With r²SCAN, we obtain for a (10-11) slab of Ba<sub>2</sub>ZnTeO<sub>6</sub> (#166) (terminated by a half-occupied layer of Te over ZnO<sub>2</sub>) a specific surface energy of 1.26 J m-2.
Calculations on a (0001) slab of Sr<sub>3</sub>Mg<sub>2</sub>In (#164) (terminated by a half-occupied layer of Mg over Sr and Mg) with r²SCAN yield a specific surface energy of 0.58 J m-2.
With r²SCAN, we obtain for a (001) slab of YPdZn<sub>2</sub> (#63) (terminated by Zn over YPd) a specific surface energy of 1.28 J m-2.
With r²SCAN, we obtain for a (110) slab of defect-spinel Al<sub>2</sub>S<sub>3</sub> (terminated by a half-occupied layer of Al<sub>3</sub>S<sub>6</sub> over Al) a specific surface energy of 0.42 J m-2.
With r²SCAN, we obtain for the (100) surface of La2Ni2In (Pbam) (ending in La over Ni) a specific surface energy of 1.08 J m-2.
Calculations on a (101) slab of CuZn<sub>2</sub>AlS<sub>4</sub> (#121) (terminated by a half-occupied layer of Cu over S) with r²SCAN yield a specific surface energy of 0.64 J m-2.
With r2SCAN+rVV10, we obtain for a (010) slab of wurtz-stannite AgCd<sub>2</sub>GaSe<sub>4</sub> (terminated by Se over Ag) a specific surface energy of 0.47 J m-2.
Calculations on the (001) surface of SrPtZn (Pnma) (ending in Zn over Pt) with r²SCAN yield a specific surface energy of 0.93 J m-2.
Calculations on a (10-10) slab of TlBi<sub>2</sub> (#191) (terminated by a half-occupied layer of Tl over Bi) with r2SCAN+rVV10 yield a specific surface energy of 0.46 J m-2.
Calculations on a (011) slab of TiAsTe (#71) (terminated by Te over As) with r²SCAN yield a specific surface energy of 0.35 J m-2.
With r²SCAN, we obtain for a (010) slab of PrPt (#63) (terminated by Pr over Pt) a specific surface energy of 0.94 J m-2.
Calculations on a (100) slab of B2 LiHg (terminated by a half-occupied layer of Li over Hg) with r²SCAN yield a specific surface energy of 0.70 J m-2.
Calculations on the (10-11) surface of LaRh3B2 (P6/mmm) (ending in half a plane of Rh over B) with r²SCAN yield a specific surface energy of 1.43 J m-2.
With r²SCAN, we obtain for a (010) slab of Li<sub>2</sub>Ti<sub>6</sub>O<sub>13</sub> (#12) (terminated by Li<sub>2</sub>Ti<sub>6</sub>O<sub>13</sub> over Li<sub>2</sub>Ti<sub>6</sub>O<sub>13</sub>) a specific surface energy of 0.74 J m-2.
With r2SCAN+rVV10, we obtain for a (10-1) slab of CaBiCuSe<sub>3</sub> (#11) (terminated by Ca over Se) a specific surface energy of 0.53 J m-2.
Calculations on a (111) slab of Heusler Pd<sub>2</sub>HfSn (#225) (terminated by a half-occupied layer of Sn over Pd) with r²SCAN yield a specific surface energy of 1.40 J m-2.